Computed values

According to hybrid DFT (HSE06), CaAg2SiS4 (space group No. 121) has a calculated VBM–CBM gap of 2.88 eV.

According to DFT (PBEsol), RuCoNiAl3 (space group No. 99) ((001)-plane biaxial strain: +2%, cell clamped out of plane) has a calculated VBM–CBM gap of 0.00 eV.

Experimentally, Mg0.5Zn0.5O (alloy) has a band gap of 4.5 eV (film, metastable solid solution). According to DFT (PBEsol), MgZnO2 (space group No. 115) (external pressure of 4.5 GPa) has a calculated VBM–CBM gap of 1.98 eV.

According to hybrid DFT (HSE06), LaZr2Ir2 (space group I4/mmm) has a calculated VBM–CBM gap of 0.00 eV.

When unstrained MgO (magnesia, Fm-3m) is measured, the band gap is 7.8 eV. At the DFT (r2SCAN) level, rock-salt MgO ([111] axis strained uniaxially by +0.75%) shows a calculated VBM–CBM gap of 5.65 eV.

At the DFT (PBEsol) level, Ta2V3Mo (space group No. 166) shows a calculated VBM–CBM gap of 0.00 eV.

At the HSE03 level, LaIn2 (space group No. 74) shows a calculated VBM–CBM gap of 0.00 eV.

At the DFT (r2SCAN) level, BaLaCuO4 (space group No. 107) ((001)-plane biaxial strain: +3%, cell clamped out of plane) shows a calculated VBM–CBM gap of 0.00 eV.

According to rVV10, Hf2ZrSe2Te4 (space group No. 156) ([11-20] axis strained uniaxially by -1.6%) has a calculated VBM–CBM gap of 0.00 eV.

At the hybrid DFT (HSE06) level, Ga2Al2N3P (space group No. 35) (biaxially strained by +1.5% in the (001) plane) shows a calculated VBM–CBM gap of 0.92 eV.

At the rVV10 level, Ta2MoVS8 (space group Pmm2) shows a calculated VBM–CBM gap of 0.00 eV.

According to hybrid DFT (HSE06), MgCdS2 (space group No. 123) has a calculated VBM–CBM gap of 1.23 eV.

According to WC, Nb4TiN5 (space group No. 38) has a calculated VBM–CBM gap of 0.00 eV.

According to r2SCAN+D3(BJ), InGa5Se5S (space group No. 8) (external pressure of 2 GPa) has a calculated VBM–CBM gap of 1.31 eV.

At the hybrid DFT (HSE06) level, GeSi2 (space group No. 156) (+2.4% uniaxial deformation along [0001], cell otherwise fixed) shows a calculated VBM–CBM gap of 1.08 eV.

According to DFT (r2SCAN), La2Pd2SnAs (space group No. 187) has a calculated VBM–CBM gap of 0.00 eV.

At the BLYP level, HfSn3S8 (space group No. 166) shows a calculated VBM–CBM gap of 0.39 eV.

According to TM, TaNbAs2P2 (space group No. 2) has a calculated VBM–CBM gap of 0.00 eV.

According to AK13, Ba3Sb2O8 (space group No. 166) (biaxially strained by -2.4% in the (0001) plane) has a calculated VBM–CBM gap of 4.29 eV.

According to hybrid DFT (HSE06), Au2MgZn (space group No. 123) (constrained to the Au2AgZn lattice) has a calculated VBM–CBM gap of 0.00 eV.

According to DFT (PBEsol), SrCuGe (space group P63/mmc) (+0.8% biaxial strain in the (11-20) plane) has a calculated VBM–CBM gap of 0.00 eV.

According to PBEsol0+SOC, Mg2Hg2STe3 (space group No. 25) has a calculated VBM–CBM gap of 1.61 eV.

At the SOGGA11-X level, InGa4P5 (space group No. 119) shows a calculated VBM–CBM gap of 3.97 eV.

According to hybrid DFT (HSE06), CsCl-type RhAl ((111)-plane biaxial strain: +2%, cell clamped out of plane) has a calculated VBM–CBM gap of 0.00 eV.

In the lab, unstrained Cu2HgGeS4 (high-temperature orthorhombic, Pmn21) shows a band gap of 1.6 eV. At the HSE12s+SOC level, stannite Cu2HgGeS4 (space group No. 121) (+1.12% shear, axes [001] and [110]) shows a calculated VBM–CBM gap of 1.45 eV.

At the HSE03 level, L10 NiFe (space group No. 123) (biaxially strained by +1% in the (110) plane) shows a calculated VBM–CBM gap of 0.00 eV.

At the hybrid DFT (HSE06) level, Au2In2BiSb (space group No. 115) (biaxially strained by +2% in the (001) plane) shows a calculated VBM–CBM gap of 0.00 eV.

According to hybrid DFT (HSE06), FrKI2 (space group No. 166) (biaxially strained by +3% in the (0001) plane) has a calculated VBM–CBM gap of 4.48 eV.

At the B1WC level, TlCl2Br (space group No. 8) (external pressure of 1.5 GPa) shows a calculated VBM–CBM gap of 2.92 eV.

At the DFT (r2SCAN) level, In6AlAs6Sb (space group No. 160) (constrained to the In6AlP6Sb lattice) shows a calculated VBM–CBM gap of 0.00 eV.

According to vdW-DF3-opt1, Cd5ZnS4Te2 (space group No. 156) has a calculated VBM–CBM gap of 0.00 eV.

According to revPBE0, Sn2As2Te5 (space group No. 164) ((0001)-plane biaxial strain: +2%, cell clamped out of plane) (remark: doubtful) has a calculated VBM–CBM gap of 0.77 eV.